DFT results

When Pt is calculated with rVV10, the elastic stiffness constant C33 is 278 GPa, the elastic stiffness constant C44 is 52.0 GPa and the elastic stiffness constant C66 is 52.0 GPa. Experiment gives it a C44 of 76.5 GPa (single crystal, 300 K). We ran BEEF-vdW on LaB6 (#221) and found that its elastic stiffness constant C33 is 469 GPa, its elastic stiffness constant C44 is 90.6 GPa and its elastic stiffness constant C66 is 90.6 GPa. In experiments on it, the C44 is 84 GPa (single crystal, 200 K, ultrasonic).